First-principles data

Crystal  Space group  System  Functional  Workfunction [eV]
Mg2NiSi  P63/mmc  (11-20) surface, 10.2 Å film  MS-PBEl  4.0
LaRuGe3  I4mm  (100) slab, 8.8 Å slab  SG4  3.9